Calculated properties

sodium diselenide (NaSe) in No. 160 by HSE06 => calculated smallest direct gap 1.379 eV
V$_{3}$Mo$_{3}$Ni$_{2}$ in No. 155 by r2SCAN (remark: doubtful) => G$_{H}$ 109.1 GPa, VRH-averaged elastic modulus E 283.1 GPa, highest Gamma-point phonon wavenumber of the calculated cell 314.4 cm-1, formation energy referenced to the Pm-3n phases of V$_{3}$Ni and Mo$_{3}$Ni -24.94 meV per atom, VRH Poisson's ratio 0.297, polycrystalline longitudinal sound velocity 6.627 km s⁻¹